* Ta(110) with 3.3 Cl per nm² on its terrace, etch step *TaCl2 + *Cl → TaCl3(g) (the Ta is an adatom, and takes Cl from the terrace), 1.23 nm² cell: r2SCAN+rVV10 (remark: other bonds change too) net Bader charge on the reacting Cl atom at the saddle point -0.74 e